PBEsol run on La₃S₆Y [P3m1], -1.5% (112̄0) biaxial strain, out-of-plane dimension fixed finished: static ε_r = 18.4
rVV10 run on Ti2PtS4Se2 [P3m1] finished: ΔH_f = -1.02 eV/atom